| compound | case | functional | remark | enthalpy of mixing from the two-dimensional end members HfSn<sub>2</sub>S<sub>6</sub> and HfMo<sub>2</sub>S<sub>6</sub> of the same structure type [meV atom⁻¹] |
|---|---|---|---|---|
| HfSnMoS6 | sheet | DFT-PBEsol | doubtful: the cell and its end members may not have kept one structure | 47.47 |